DFT results

Q: What does r²SCAN give for a Zn atom (bonded to 4 O; 2.37 Å from the defect) at interstitial H (charge -1; as H on metal; nearest metals Ga at 1.6 Å, Zn at 2.4 Å, Zn at 2.4 Å, Zn at 2.8 Å and In at 3.0 Å) in low-density a-InGaZnO4 model with ρ = 5.24 g·cm⁻³ (remark: such values missed their lab check; a learned potential made the glass; usually not the lowest form at this charge)?
A: The C_Q(⁶⁷Zn) is -24.3 MHz and the ηQ is 0.41.